Simulation summary

Compound; System; Functional; Remark; Stable charge with the Fermi level at the VBM of monolayer WSe2 [e]; Stable charge with the Fermi level at the CBM of monolayer WSe2 [e]
H interstitial near the interface between h-BN and monolayer WSe2; at a depth of 0.5 Å inside the single-layer WSe2 measured from interface 2, with 1 N bond(s) in the +1 charge state and 1 B bond(s) in the -1 charge state; TASK; "one site in one model; shallow levels aren't counted; includes a wider rearrangement of the stack"; 1; -1
Se vacancy with added NH near the interface of amorphous HfO2 on monolayer WSe2; 1.6 Å inside the WSe2 monolayer, measured from interface 1; HISS; "one site in one model; shallow levels aren't counted; the passivant doesn't stay bonded at the defect"; 0.00; -2